{"compound": "(100) surface of HfF4", "system": "ligand transfer F* + TiCl4 → Cl* + TiFCl3, which hands Cl to a top Hf atom (originally bonded to 6 F; already with 2 Cl in place of as many F), A = 1.52 nm² per surface cell", "method": "r²SCAN+rVV10", "remark": "other bonds change too; the saddle may be that of another motion", "q_Bader(Hf, reacting atom) at the TS [e]": 2.75, "q_Bader(F, reacting atom) at the TS [e]": -0.75, "q_Bader(Ti, reacting atom) at the TS [e]": 2.09, "q_Bader(Cl, reacting atom) at the TS [e]": -0.61}